Computed values

formula  case  functional  remark  stable charge state q at E_F = E_V (amorphous InGaZn4O7) [e]  q(E_F = E_CBM), a-InGaZn4O7 [e]
Zn vacancy with 2 added H near the amorphous HfO2/amorphous InGaZn4O7 interface  2.2 Å into the amorphous InGaZn4O7 from interface 1  TASK  one site in one model; shallow levels aren't counted; the passivant doesn't stay bonded at the defect; the defect moves or rebonds away from this site; includes a wider rearrangement of the stack  3  0.00
oxygen vacancy with incorporated nitrogen near the interface between amorphous Al2O3 and the amorphous InGaZn4O7 beneath it  2.2 Å into the amorphous InGaZn4O7 from interface 1  DFT-HSE06  one site in one model; shallow levels aren't counted; the passivant doesn't stay bonded at the defect; includes a wider rearrangement of the stack  4  -1